Computed values

Task: estimate the r²SCAN result for an O atom (bonded to 2 In and 2 Ga at 1.84 to 2.39 Å) in amorphous 3:2:1 indium-gallium-zinc oxide (undefected host, quenched structure no. 5) (remark: such values missed their lab check; a learned potential made the glass).
Answer: ¹⁷O quadrupolar coupling constant C_Q 3.57 MHz and electric-field-gradient (EFG) asymmetry η 0.60

Q: What does r²SCAN give for La replacing Si (La(Si)) in CoSi2 (Fm-3m) (element-rich limits at μi = μi(pure element) or where a vacancy formation energy reaches zero, other compounds neglected) (remark: not checked against measurements)?
A: The dissolution energy of La from bulk La (Co-rich) is 2.84 eV and the dissolution energy of La from bulk La (Si-rich) is 3.45 eV.

Q: What does HSE06 + one-dimensional multiphonon theory give for the Mg–P complex (Mg(Si)–P(C)) in 4H-SiC (P63mc) (on the quasi-cubic site of C and the quasi-cubic site of Si, net spin 2 μB at charge +1 and 1 μB at charge 0) (remark: the spin is unsure; from an extrapolated curve; such values missed their lab check badly, and real capture can be far faster)?
A: The direct multiphonon hole capture cross-section at 300 K, charge state 0 is 1.7e-14 cm², the direct multiphonon hole capture cross-section at 150 K, charge state 0 is 2.4e-14 cm², the direct multiphonon hole capture cross-section at 450 K, charge state 0 is 1.4e-14 cm², the direct multiphonon rate coefficient for hole capture at T = 300 K into the defect with initial charge q = 0 is 1.6e-07 cm³/s and the Ea of the hole-capture cross-section σp(T) around 300 K (initial charge state q = 0) is -0.01 eV.

Task: estimate the B3LYP-D4/C-PCM with 12 explicit outer waters result for [Au(C2H4NO2)(OH)(H2O)]⁺ in aqueous solution (square planar, singlet, ligand bound by 1 amine N and 1 carboxyl O; ligand, in any protonation state: glycinate).
Answer: ⟨r(Au–O_carboxyl)⟩ 2.000 Å, average Au–N(amino) bond distance 2.021 Å, mean bond length ⟨Au–OH⟩ 1.980 Å, ⟨r(Au–OH2)⟩ 2.044 Å, hydrogen-bond number NHB (donor: solute, acceptor: outer waters) 5 and number of hydrogen bonds accepted from outer-sphere water molecules 3

Q: What does rev-vdW-DF2 give for the reaction SiHCl3* → SiHCl2* + Cl* on Si-terminated C54-TiSi2(111) precovered with 4.4 CH3CH(CH3)O per nm² (1.36 nm² cell) (remark: this method missed its lab check on clean surfaces' barriers; the layer has a lower arrangement that the search missed; the surface itself rearranges; counts from the reactant's rearranged layer; the search may have missed a lower arrangement of the layer; the barrier may be too low, as DFT didn't follow the whole path; a lower path may have been missed)?
A: The ETS relative to the gas-phase reactant is 1.43 eV.

Task: estimate the RPBE//r²SCAN+rVV10 result for the reaction HCl(g) → Cl(surface) + 1/2 H2(g) on initially unpassivated, dimerized diamond (100) in the symmetric (2×1) structure, after adsorbing 11.9 chlorine atoms per nm² (lateral cell area of 1.01 nm²) (remark: r2SCAN+rVV10 missed its lab check on metals; r2SCAN+rVV10's magnetism here may be an artefact).
Answer: cumulative average reaction energy up to this coverage, starting from zero 0.20 eV

Task: estimate the CCSD(T) with measured sublimation enthalpies and rev-vdW-DF2's formation energy of the solid result for the reaction Cu(P(CH3)3)(acac)(g) + 2.806 Al(CH3)3(g) → CuAl2(s) + 0.8056 Al(acac)(CH3)2(g) + P(CH3)3(g) + 0.4861 CH2CCHCCH(g) + 7/18 CO(g) + 119/24 CH4(g) (acac: acetylacetonate).
Answer: ΔrH(298 K) -2.18 eV

Q: What does PBEsol on r²SCAN geometries give for Li on W's site in amorphous Ta40W35Si25 (mean over sites) (remark: not checked against measurements; a learned potential made the glass; only 1 site gave a value; sites were chosen for an easy hop of the host's atom)?
A: The defect-pair binding energy with a neighbouring V_W (positive: attractive, negative: repulsive) is 0.10 eV, the migration barrier into a neighboring W vacancy is 1.40 eV and the excess activation energy of vacancy-mediated hopping over W's own (hop barrier difference less vacancy binding) is -1.43 eV.

Task: estimate the PBEsol result for amorphous solid Mo45Si30O25 (generated by melt quenching) (remark: its elements have begun to separate, so it may depend on the cell's size; a learned potential made the glass).
Answer: density d 6.74 g/cm^3

Task: estimate the r²SCAN on HSE06 geometries result for Pt replacing Ga (Pt(Ga)) in zinc-blende GaAs (charge +1, spin 1, about Cs symmetry, nucleus: As with 1 Pt at 2.43 Å and 3 Ga at 2.46 to 2.50 Å, 2.43 Å from the atom with the most spin, mean of 2 alike) (remark: the ground state is unsure; sensitive to the k-mesh; the isotropic part lacks core polarization; in a test radical the isotropic part was over 25% off the all-electron value).
Answer: isotropic part of the ⁷⁵As hyperfine interaction 52.1 MHz and b(⁷⁵As) (anisotropic hf term, A∥ = a + 2b) 26.2 MHz

Task: estimate the r²SCAN result for an O atom (bonded to 3 Ga and 1 Zn; 3.41 Å from the defect) at an O vacancy holding one H (charge +1; as H on metal; the missing O was bonded to 2 Ga and 2 Zn; nearest metals Ga at 1.7 Å, Ga at 2.2 Å, Zn at 2.5 Å, Zn at 2.5 Å and Zn at 2.9 Å) in amorphous Ga-Zn oxide (Ga:Zn = 2:1) (remark: not checked against measurements; a learned potential made the glass; without the cell's charged background, about 0.2 eV higher per unit of positive charge; with the core hole its sign may differ).
Answer: O 1s binding energy shift in the initial-state approximation, relative to the O mean in the pristine film -0.07 eV and defect-induced initial-state shift in the O 1s binding energy of the same atom 0.15 eV

Q: What does r²SCAN give for the Al–O complex (Al(La)–O(i)) in hexagonal La2O3 (q = -2)?
A: The net atomic charge from Bader analysis for one O atom 0.8 Å from the center of the defect is -1.52 e, the net atomic charge from Bader analysis for one La atom 1.9 Å from the center of the defect is 2.07 e, the net atomic charge from Bader analysis for one O atom 2.2 Å from the center of the defect is -1.34 e, the average partial charge from Bader analysis of 2 lanthanum atoms 2.4 Å away from the defect center is 2.10 e, the net atomic charge from Bader analysis for one O atom 2.6 Å from the center of the defect is -1.50 e and the average partial charge from Bader analysis of 2 oxygen atoms 2.8 Å away from the defect center is -1.35 e.

Q: What does RPBE on r²SCAN geometries give for Os interstitial migration in TiB2 (P6/mmm) (remark: not checked against measurements)?
A: The activation energy for migration within the (001) plane is 1.20 eV, the 3D migration barrier is 2.22 eV, the true interstitial energy above the ground-state configuration on a host lattice site is 0.78 eV and the migration barrier for purely interstitial diffusion, without occupying a host lattice site is 0.42 eV.

Q: What does HSE06 give for Os replacing Ti (Os(Ti)) in rutile (TiO2) (paramagnetic S = 1/2 center, net charge -1, roughly C2h geometry)?
A: The spin population summed over all O atoms is 0.20 electrons, the spin population summed over all Os atoms is 0.78 electrons and the spin population summed over all Ti atoms is 0.02 electrons.

Task: estimate the LAK on r²SCAN geometries result for an O atom (bonded to 1 In, 1 Ga and 3 Zn; to 1 In, 1 Ga and 2 Zn without the defect; 3.19 Å from the defect) at an O vacancy (charge +2; the missing O was bonded to 4 In; nearest metals In at 2.3 Å, In at 2.4 Å, In at 2.4 Å, Zn at 2.8 Å and In at 3.3 Å) in amorphous 1:1:2 indium-gallium-zinc oxide (remark: such values missed their lab check; a learned potential made the glass; includes a lasting rearrangement of the glass).
Answer: ¹⁷O quadrupolar coupling constant C_Q 2.74 MHz

Q: What does LAK on r²SCAN geometries give for an O atom (bonded to 1 In and 3 Zn; 2.41 Å from the defect) at an O vacancy holding one H (charge -1; as H on metal; the missing O was bonded to 3 In and 1 Zn; nearest metals In at 1.6 Å, In at 2.0 Å, Zn at 2.3 Å, In at 2.7 Å and In at 3.6 Å) in amorphous In-Zn mixed oxide with a molar In-to-Zn ratio of 1:3 (remark: such values missed their lab check; a learned potential made the glass; it may ionize in a larger cell; metals trap two of the electrons, and in HSE06 such forms are almost never as stable as charge +1)?
A: The ¹⁷O quadrupolar coupling constant C_Q is 3.31 MHz.